compound	system	method	remark	core-level W 4f7/2 binding energy (from the Fermi level, calibrated to one measured line) [eV]	core-level W 4f7/2 binding-energy shift (relative to the substrate's own line) [eV]
adsorbate-free W(110)	surface W atom (bonded to 10 W, and to Cl and Al of the adsorbate; 0.1 Å above the adsorbate-free surface's top heavy atom) beside the adsorbed product of the step AlCl3 → AlCl2* + Cl*, surface coverage 0.88 nm⁻²	RPBE ΔSCF on r²SCAN+rVV10 geometries	its lab check passed, but had no case like this; the product may have lower forms	31.35	-0.04